DFT results

Formula; Symmetry; Case; Functional; Result; lab value
hexagonal CdS; P63mc; external pressure of 10 GPa; r2SCAN0; calculated E_gap 3.36 eV; CdS (phase not stated) at ambient pressure: band gap 2.43 eV (298 K, direct, bulk value)
orthorhombic HfNiPtPd; Pmmm; -; r2SCAN; "density of electronic states g(E) within roughly 0.2 eV on either side of the Fermi level 0.184 states/eV per atom; mean magnitude of the group velocity on the Fermi surface 3.347 10⁵ m/s; orientationally averaged unscreened plasma frequency 2.531 eV; direction-averaged ρλ 54.49 10⁻¹⁶ Ω m²"; -
orthorhombic B4PAs2Sb; Pmm2; under biaxial strain of +1% in the (100) plane, other dimensions fixed; PBEsol+D3(BJ); calculated E_gap 0.49 eV; -
orthorhombic Ti3Mn; Immm; external pressure of 3 GPa; PET-OMAD-S (machine-learned potential); minimum optical phonon frequency ω_min at the Γ point (imaginary modes negative) 161.9 cm-1; -